Simulation summary

When AgGaP2S6 [Pbca, #61] is calculated with r2SCAN+rVV10, the volume is 22.6 A^3/atom.